Calculated properties

formula  space group  case  method  remark  result
β-GaTe  -  neutral vacancy on the Ga sublattice (V_Ga), Ga-rich  r²SCAN+rVV10  -  unrelaxed formation energy E_f 2.58 eV
AlB2  P6/mmm  dilute Al-site Nb (Nb_Al)  r2SCAN meta-GGA  with a chemical potential of 0.0 eV for the replaced atom  solution energy relative to the elemental solute -1.54 eV
c-In2O3  -  Ga–C complex (Ga_In–C_O)  HSE06 hybrid DFT  C_O–Ga_In(+6) may not be converged  total spin moment for q = +6 0 μ_B
BaCuGa  P-1  -  r²SCAN+rVV10  -  magnetic moment on the barium atom 0.05 μ_B
ordered ZnSe0.25S0.75  P-43m  Se-site F (F_Se)  r²SCAN with HSE06 band edges  -  (+1/-1) CTL above the VBM 2.34 eV; (+1/-1) CTL below the CBM 0.69 eV
Au4HfY  P4/mmm  (100) surface, terminated by half a layer of YAu2, with HfAu2 beneath  r2SCAN meta-GGA  -  out-of-plane displacement of outer yttrium atoms (positive away from the slab centre) -0.07 Å; out-of-plane displacement of outer gold atoms (positive away from the slab centre) -0.33 Å
Mg2S3Sr  P-3m1  vacancy on the Sr sublattice (V_Sr)  r²SCAN with HSE06 band edges  further charges may be stable  spectral width of the emission at T = 300 K (e⁻ capture, initial q = +2) 0.68 eV
AsGa  -  Li–Si complex (Li_i–Si_As)  HSE06 hybrid DFT  -  pairing energy ((Si_As-Li_i)^{×} from Si_As′ + Li_i^{•}, positive means attraction) 0.40 eV
Ni2W(CN)8  I4/mcm  (112) surface, ending in C2N2 over Ni2W2, from the bulk band edges  r2SCAN meta-GGA  -  ionisation energy 4.93 eV
Mn3Al9Si  P63/mmc  (10-10) surface, ending in 2 Al over 2 Al and Mn  r2SCAN meta-GGA  -  work function 4.48 eV
BaNb2O6  Pbam  (010) surface, terminated by half a layer of Ba, with O beneath, from the bulk band edges  r2SCAN meta-GGA  -  ionisation energy 5.82 eV
zinc blende MgS  -  (210) surface, terminated by half a layer of S, with Mg beneath, from the bulk band edges  HSE06 hybrid DFT  -  E_vac − E_CBM 2.86 eV
alpha-quartz O2Si  P3_221  Si-site P (P_Si)  HSE06 hybrid DFT  shallow levels aren't counted  highest stable charge state q_max 1 e; most negative stable charge state -1 e
Mn12Tm  I-4m2  isolated Cu solute atom  r2SCAN meta-GGA  it replaces Mn  ΔH_soln (at solute saturation) 0.14 eV; solute-induced volume change -3.2 Å³ per solute atom
As2O6Sr  P-31m  As-site W (W_As)  HSE06 hybrid DFT  -  (+1/0) CTL above the VBM 3.44 eV; (+1/0) CTL below the CBM 2.15 eV
CrMnSe4  C2/m  -  r²SCAN+rVV10  -  monolayer total magnetic moment 5.37 μB per formula unit; single-layer thickness (outermost atoms, center to center) 2.96 Å; centre-to-centre layer separation in the crystal 5.66 Å; d_min (interlayer, atom to atom) 3.49 Å